Simulation summary

crystal; space group; functional; average distance between Si and its 5 nearest neighbours [Å]
HfZrSi2O8; Pm; DFT (PBE); 1.750